Computed values

nickel monoaluminide (Pm-3m), Mn impurity, element-rich limits at μ_i = μ_i(pure element) or where a vacancy formation energy reaches zero, other compounds neglected by RPBE on r2SCAN geometries (remark: the same calculation in r2SCAN missed its lab check; this route is in doubt) => equilibrium activation energy of diffusion by Ni vacancies, from its most stable site (Ni-rich) 4.90 eV, equilibrium activation energy of diffusion by Ni vacancies, from its most stable site (Al-rich) 2.39 eV